Simulation summary

SnAuMg4 (space group No. 166)
functional: DFT-r2SCAN
5d-projected local density of states at the Fermi level per eV per gold atom: 0.023
5s-projected local density of states at the Fermi level per eV per tin atom: 0.032
5p-projected local density of states at the Fermi level per eV per tin atom: 0.63

Nb5Ba2O9 (space group No. 123)
functional: DFT-r2SCAN
shear modulus μ: 115 GPa
elastic modulus: 289 GPa
transverse contraction ratio: 0.25
density: 6.86 g/cc
bulk modulus: 192 GPa
universal elastic anisotropy index: 0.20